| Crystal | Space group | Method | Mean atomic volume [A^3/atom] |
|---|---|---|---|
| Nb4Au | Fmmm, #69 | r2SCAN+SOC | 18 |